Calculated properties

At the r2SCAN+rVV10 level, β-Mg2V2O7(001) with a cubic Y3Al5O12(110) overlayer shows an interface separation energy of 1.23 J/m^2 and an interfacial dipole energy of -0.26 eV.

According to r2SCAN+rVV10, monoclinic HfZrO4(001) [ferroelectric hafnia (100)] with a tetragonal TaP(001) overlayer (remark: this method failed a lab check: work of separation) has an interface separation energy of 1.70 J/m^2.